Calculated properties

Compound; Space group; Case; Method; Remark; Result
ordered AlSb0.75As0.25; P-43m; La_Al, atomically ordered alloy; DD-RSH-CAM; -; "nearest-neighbour La–As distance, charge state 0 2.84 Å; lanthanum displacement from the lattice site in the 0 charge state 1.12 Å"
single Ti adatom on monolayer h-BN under 1.5% of biaxial tension; -; -; r²SCAN+rVV10; -; "shortest interatomic distance to N at the top of the lowest hopping barrier 2.38 Å; saddle-point height over the outermost atom of the clean surface, lowest-energy hopping path 2.33 Å; Bader charge at the transition state for the most favourable hop 0.33 e; adatom local spin magnetic moment, magnitude, by Hirshfeld analysis at the saddle of the minimum-barrier hop 3.37 μ_B"
amorphous GaZnO_x (Ga/Zn = 5/1); -; interstitial H (charge -1); r2SCAN meta-GGA; "not checked against measurements; a learned potential made the glass; with the core hole its sign may differ; some sites include a lasting rearrangement of the glass; most sites probably have a lower form"; 1σ scatter in the initial-state O 1s XPS binding-energy shift among 32 sites, each averaged over the O within 4 Å of the defect, relative to the same atoms without it 0.11 eV
densified amorphous SiO2; -; reaction Si-O + H2 → Si-H + H-O of one molecule with one Si-O bond, at one 1.65 Å bond picked for a low product, with the attacked Si bonded to 4 O, and the leaving O to 2 Si at an angle of 124° to the bond; rev-vdW-DF2 on r²SCAN+rVV10 geometries; "the same calculation in r2SCAN+rVV10 missed its lab check on reaction energies; the glass is a bond-switching model"; energy of reaction from the separated gas molecule and glass, negative when energetically favored 0.28 eV
one F atom on free-standing monolayer 1H-WSe2 with two Se vacancies, one in each face and as close as they can be; -; at the transition state for passing through; rev-vdW-DF2 on r²SCAN+rVV10 geometries; bonds of the sheet break open; net spin magnetic moment μs 1 μ_B
Ir(100) with adsorbed CH3F; -; -; detailed balance with unit sticking on rev-vdW-DF2; this method missed its lab check on binding energies; "log10 of the thermal desorption rate constant k_des in s⁻¹ at 200 °C 12.2; log10 of the thermal desorption rate constant k_des in s⁻¹ at 300 °C 12.4; log10 of the thermal desorption rate constant k_des in s⁻¹ at 400 °C 12.6"
amorphous In-Ga-Zn oxide (In:Ga:Zn = 1:4:1); -; "O atom (bonded to 2 In and 1 Ga; 3.76 Å from the defect) at interstitial H (charge -1; as H on metal; nearest metals In at 1.8 Å, In at 3.0 Å, Ga at 3.1 Å, Ga at 3.2 Å and Ga at 3.2 Å)"; r2SCAN meta-GGA; "not checked against measurements; a learned potential made the glass; usually not the lowest form at this charge; includes a lasting rearrangement of the glass; without the cell's charged background, about 0.2 eV higher per unit of positive charge; with the core hole its sign may differ"; "O 1s binding energy shift in the initial-state approximation, relative to the O mean in the pristine film -0.16 eV; O 1s BE shift (initial state only, same atom, defective minus pristine) -0.29 eV"
In-Ga-Zn oxide (amorphous, 2:1:1 metal atomic ratio); -; "O atom (bonded to 1 In, 1 Ga and 1 Zn; 3.35 Å from the defect) at interstitial H (charge +1; as a hydroxyl; nearest metals Ga at 2.4 Å, Ga at 2.6 Å, Ga at 2.8 Å, In at 3.1 Å and Zn at 3.1 Å)"; r2SCAN meta-GGA; "such values missed their lab check; a learned potential made the glass"; "¹⁷O quadrupolar coupling constant C_Q 4.21 MHz; asymmetry parameter η of the electric field gradient tensor 0.73"
amorphous InGaO_x (In/Ga = 1/5); -; "O atom (bonded to 3 Ga; 3.74 Å from the defect) at interstitial H (charge +1; as a hydroxyl; nearest metals Ga at 2.3 Å, Ga at 2.5 Å, Ga at 2.6 Å, Ga at 2.7 Å and Ga at 2.9 Å)"; r2SCAN meta-GGA; "such values missed their lab check; a learned potential made the glass"; "¹⁷O quadrupolar coupling constant C_Q 3.13 MHz; asymmetry parameter η of the electric field gradient tensor 0.65"
aqueous etch step in which HF2⁻ breaks the Si-N bond of SiF2-NH in silicon nitride modeled as the ring cluster SiF2NH(SiH2NH); -; 3 additional explicit water molecules, 1 M etchant, associative mechanism; DLPNO-CCSD(T)/CBS//B3LYP-D4 plus ωB97M-V/SMD solvation; this method missed its lab check; Gibbs free energy change from the separated reactants to the product complex at 25 °C -154.7 kJ mol⁻¹
P42/nmc tetragonal HfO2, Y on 6.25% of cation sites, compensating O vacancies on 1.56% of O sites; -; on a (001) polar-phase template at 0% epitaxial strain, in its own energetically favored orientation, one Hf30Y2O63 quasirandom configuration; r²SCAN+rVV10; "this method missed its lab check; the tetragonal cell is distorted, and is tetragonal only on average"; relative energy (polar Pca2_1 film = 0) 46.0 meV per formula unit
gaseous PS2; -; name: phosphorus disulfide; G0W0@ωB97X-D3(BJ)//ωB97X-D3(BJ); not checked against measurements; "ionisation energy of occupied level 7, counted from the highest, degenerate levels grouped 13.4 eV; ionisation energy of occupied level 8, counted from the highest, degenerate levels grouped 13.9 eV; ionisation energy of occupied level 9, counted from the highest, degenerate levels grouped 16.6 eV; ionisation energy of occupied level 10, counted from the highest, degenerate levels grouped 17.3 eV; ionisation energy of occupied level 11, counted from the highest, degenerate levels grouped 22.4 eV; ionisation energy of occupied level 12, counted from the highest, degenerate levels grouped 24.5 eV"
an O vacancy with added 2 H near the interface of HfO2 on Ge(001); -; 0.4 Å into the amorphous HfO2 from interface 1, the upper (001) face of Ge against HfO2; TASK; "one site in one model; one charge is only metastable; includes a wider rearrangement of the stack; the same calculation in HSE06 missed its lab check"; trap energy ET − EV for the +1/0 transition, referenced to the Ge valence band -0.02 eV
4H-SiC; P63mc; Ga on Si's site next to S on C's site, 4H polytype, charge 0, spin 1/2, on the hexagonal site of C and the hexagonal site of Si, about C1 symmetry, nucleus: Si with 4 C at 1.87 to 1.89 Å, 3.1 Å from the atom with the most spin; r²SCAN on HSE06 geometries; "may not be the lowest state of this charge; the cell is far too small for this state; sensitive to the k-mesh; rough, as it's sensitive to the k-mesh; the isotropic part lacks core polarization"; "²⁹Si a_iso -34.9 MHz; axial component b of the ²⁹Si hyperfine tensor (A∥ = a + 2b) -1.32 MHz"
THF⁺/Pt(CO)2⁻ ion-pair formation from gas-phase Pt(CO)2(thf) by electron impact, e⁻ + Pt(CO)2(thf) → Pt(CO)2⁻ + THF⁺ + e⁻; -; thf: tetrahydrofuran; B2GP-PLYP-D3(BJ)//ωB97X-D3(BJ); not checked against measurements; thermochemical onset at 0 K 8.83 eV
beta-gallium oxide; C2/m; (C_O + Fe_Ga) complex, charge +3, spin 2, on the Ga site with 6 O at a mean 2.00 Å and the O site with 3 Ga at a mean 1.87 Å, about Cs symmetry, nucleus: Fe with 3 O at 1.97 to 2.15 Å and 1 C at 2.49 Å, part of the defect and with the most spin; HSE06 hybrid DFT; -; "local spin population from Voronoi analysis 3.673 electrons; Ns↑ − Ns↓ in the atom's PAW sphere 0.032 electrons; p-orbital spin population in the atom's PAW sphere 0.046 electrons; d-orbital spin population in the atom's PAW sphere 3.509 electrons"
gaseous LaCp2(SH); -; name: bis(cyclopentadienyl)(sulfanyl)lanthanum; G0W0@ωB97X-D3(BJ)//ωB97X-D3(BJ); not checked against measurements; "ionisation energy of occupied level 7, counted from the highest, degenerate levels grouped 12.5 eV; ionisation energy of occupied level 8, counted from the highest, degenerate levels grouped 13.1 eV; ionisation energy of occupied level 9, counted from the highest, degenerate levels grouped 13.3 eV; ionisation energy of occupied level 10, counted from the highest, degenerate levels grouped 13.7 eV; ionisation energy of occupied level 11, counted from the highest, degenerate levels grouped 17.5 eV; ionisation energy of occupied level 12, counted from the highest, degenerate levels grouped 18.0 eV"
amorphous InZnO_x (In/Zn = 1/3); -; O atom (neighbours Zn at 1.88 Å (which has 4 O), Zn at 1.95 Å (4 O), Zn at 1.96 Å (4 O)), defect-free, melt-quenched sample 5, broadened by 1 eV, energy scale aligned to the experimental peak of ZnO; r²SCAN with half a core hole; "not checked against measurements; a learned potential made the glass"; "O K-edge absorption cross section at the 1st of 3 peaks 1.20 Mb; cross section at the 2nd of 3 maxima in the O K-edge NEXAFS 0.66 Mb; σ_peak (O K-edge XAS, peak 3 of 3) 0.60 Mb"
niobium trialuminide; I4/mmm; S_i, most favorable position, S surrounded by 3 Al and 2 Nb atoms; r2SCAN meta-GGA; -; "shortest S-Al interatomic distance 2.06 Å; shortest S-Nb interatomic distance 2.32 Å; distance from S to the nearest ideal Al lattice site 1.39 Å"
*Hf(NH2)F2 → *Hf(NH)F2 + *H on the Hf/N-terminated HfN(100) facet; -; -; harmonic transition-state theory on RPBE//rev-vdW-DF2; the barrier may be too low, as DFT didn't follow the whole path; "log10(k1/s⁻¹), forward step, T = 200 °C 5.3; log10(k1/s⁻¹), forward step, T = 300 °C 6.6; log10(k1/s⁻¹), forward step, T = 400 °C 7.6; base-10 logarithm of the per-site reverse rate constant in s⁻¹ at 300 °C and unit coverages 2.2"
Mo(CO)6(ads) → Mo(CO)5(ads) + CO(ads) on Mo/Si-terminated t-MoSi2(110); -; -; RPBE//rev-vdW-DF2; "DFT didn't follow the whole path; the saddle is mainly another motion than the bond's breaking"; transition-state energy referenced to the vapour-phase reactant 0.99 eV
amorphous InGaZnO4 with 6.9 OH groups/nm²; -; "surface Ga atom (bonded to 4 O, and to O of the adsorbate; 2.3 Å below the adsorbate-free surface's top heavy atom) beside the adsorbed product of the step O-GaEt2* + H2O → O-GaEt(OH)* + C2H6 (earlier: GaEt3 binds at O-H and loses Et as C2H6), surface coverage 0.86 nm⁻²"; HSE06 ΔSCF on r²SCAN+rVV10 geometries; "its lab check passed, but had no case like this; one small patch, and a learned potential made the glass; the surface is metastable, as it has a lower form; its calibration, in a metal, may not carry over; the product may have lower forms"; EB(Ga 2p3/2) (adsorbate-free surface E_vac = 0, calibrated to one experimental line) 1122.10 eV
H2* → 2 H* on Si-terminated tetragonal WSi2(112) with 12.1 O atoms per nm² preadsorbed; -; lateral cell area: 1.24 nm²; optB88-vdW//rev-vdW-DF2; "not checked against measurements; the surface itself rearranges; the layer rearranges into a higher form than its reference, and a lower one may exist; may include a further rebuilding of the surface; the products may have a lower form, or attract"; reaction energy with each species adsorbed separately 0.09 eV
titanium disilicide; Cmcm; Cr diffusion via vacancies, on the Ti site, paired with a V_Ti, axes a < c < b, rich limits from the pure elements or spontaneous vacancy formation, competing phases ignored; PBEsol on r²SCAN geometries; "the same calculation in r2SCAN missed its lab check; an upper bound; diffusion in real samples may be far faster"; "activation energy of diffusion with equilibrium vacancies, Ti-rich 7.45 eV; activation energy of diffusion with equilibrium vacancies, Si-rich 5.44 eV"
hexagonal lanthanum oxide; P-3m1; (Hf_La + V_O) complex, charge -2, spin 3/2, on the O site with 4 La at a mean 2.39 Å, about C3v symmetry, nucleus: La with 6 O at 2.39 to 2.97 Å, with the most spin, mean of 3 alike; HSE06 hybrid DFT; the ground state is unsure; "local spin population from Voronoi analysis 0.471 electrons; Ns↑ − Ns↓ in the atom's PAW sphere 0.006 electrons; p-orbital spin population in the atom's PAW sphere 0.021 electrons; d-orbital spin population in the atom's PAW sphere 0.172 electrons; Nf↑ − Nf↓ in the atom's PAW sphere 0.024 electrons"
clean Mo(110) surface after addition of 4.8 Cl/nm²; -; recoil ejection of MoCl from the surface, MoCl kicked as a unit along the outward surface normal, shared ligands included, bound by 10 Mo-Mo, 1 Mo-Cl and 2 Cl-Mo bonds, Mo 1.82 Å below the topmost atom, 0.84 nm² supercell, T = 0 K; r²SCAN+rVV10 on r²SCAN geometries; the same calculation in r2SCAN missed its lab check on differences between elements' cohesive energies; unrelaxed binding energy of MoCl (cost of removal as a neutral unit, all atoms fixed) 8.81 eV
Sc in place of one Ni atom 4.3 Å below the Al-terminated NiAl(100) surface; -; -; rev-vdW-DF2; -; "vertical offset of Sc above the highest atoms of the clean substrate -4.11 Å; Sc displacement from the ideal lattice site 0.19 Å; closest scandium–nickel contact distance 2.59 Å; closest scandium–aluminum contact distance 2.71 Å; net Bader charge of Sc 1.15 e; largest atomic displacement in the host lattice 0.40 Å"
tantalum hemicarbide; P-3m1; one B atom captured by the C monovacancy, B with 6 Ta neighbors, incl. vacancy formation, μ_B from α-B, μ_C from elemental C; r2SCAN meta-GGA; not checked against measurements; dissolution energy neglecting zero-point vibrations 0.60 eV
complex of a regular Ge–Ge bond and added H close to the Ge(001)–GeO2 interface (structural model 2); -; Ge side of interface 1, d = 0.0 Å; HISS; "one site in one model; shallow levels aren't counted; the passivant doesn't stay bonded at the defect"; q for all EF within the Ge band gap 1 e
gaseous GaH2(NMe3); -; name: dihydrido(trimethylamine)gallium; binary-encounter-Bethe (BEB) theory on G0W0 levels//ωB97X-D3(BJ); not checked against measurements; "σ_ion (total, electron impact, 8 eV) 0.427 Å²; σ_ion (total, electron impact, 10 eV) 0.929 Å²; σ_ion (total, electron impact, 12 eV) 1.76 Å²; σ_ion (total, electron impact, 15 eV) 3.19 Å²; σ_ion (total, electron impact, 20 eV) 6.51 Å²; σ_ion (total, electron impact, 30 eV) 11.2 Å²"
α-alumina; -; (Hf_Al + V_O) complex, charge +1, atom: O with 3 Al at 1.86 to 1.99 Å and 1 Hf at 1.99 Å, 2.0 Å from the defect; r2SCAN meta-GGA; the vacancy's electrons may be shared out unevenly; "O Bader charge q (ground state) -1.54 e; O Bader charge variation ΔQ with respect to the perfect lattice 0.13 e"
one Li atom on free-standing pristine monolayer 1H-MoS2, at 6% biaxial tension; -; -; HSE06+rVV10 on r²SCAN+rVV10 geometries; the same calculation in r2SCAN+rVV10 missed its lab check; "E_bind at the most favourable binding site, free-atom reference, positive when bound 2.99 eV; penetration transition-state energy vs. free atom -0.32 eV"